Simulation summary

Compound; Space group; Case; Functional; Remark; Result
gamma-TiAl; P4/mmm; +0.5% uniaxial strain along [001]; MACE-MPA-0 (machine-learned potential); -; "elastic strain energy 0.121 meV/atom; axial stress under uniaxial loading (tensile positive) 0.484 GPa"
Sc4ZrCd5; P4/mmm; -; MACE-MPA-0 (machine-learned potential); -; bulk modulus 72 GPa
Mg2BeCd2HgTe6; Pm; -; SCAN; -; conduction-band effective mass 0.13 m0
ordered Ba0.5Ca0.5HfO3; Amm2; -; vdW-DF-C09; doubtful; harmonic mean of the directional hole effective masses 1.633 m0
Mg2Pb3S4Se; Imm2; -; MS-B86bl; doubtful: it includes the strain energy of another functional's geometry; E_f -0.67 eV per atom
WC-type RuB; -; under 1.5 GPa pressure; DFT-r2SCAN; -; "589 nm reflectivity 43.05 %; n at 589 nm 3.365; 589 nm extinction coefficient 2.141; n at 193 nm 2.391; 193 nm extinction coefficient 2.092"
Sc3IrO6; R-3; -; DFT-HSE06; -; computed lowest direct band-gap energy E_dir 3.865 eV
CSe2; P4_2/mnm; -; HSE06+BSE; -; "binding energy of the first direct exciton 2.171 eV; energy of the first bright exciton 2.591 eV"
LiCN; Pmmn; -; DFT-HSE06; -; computed lowest direct band-gap energy E_dir 6.561 eV
Sn5Se6; R-3m; +2% biaxial strain in the (0001) plane; rev-vdW-DF2; -; "electronic density of states near the Fermi level (within about 0.4 eV) 0.461 states/eV per atom; elastic strain energy 2.791 meV/atom; mean in-plane stress σ∥ (positive = tensile) 0.836 GPa"
MnCo2In; Fm-3m; -; RPA@PBEsol; doubtful: it includes the strain energy of another functional's geometry; E_f 0.02 eV per atom
Zr4Pd7Ge6; Im-3m; -; DFT-PBEsol; -; E_f -0.75 eV per atom